DFT results

formula & symmetry & functional & calculated electronic band gap [eV] & experimental value \\
\hline
SrNbN$_2$ & R$\bar{3}$m & DFT-r2SCAN & 0.00 & - \\
zircon (ZrSiO$_4$) & - & DD-r2SCANH with spin-orbit coupling & 7.71 & band gap = 6.5 eV (body-centred tetragonal, approximate experimental value) \\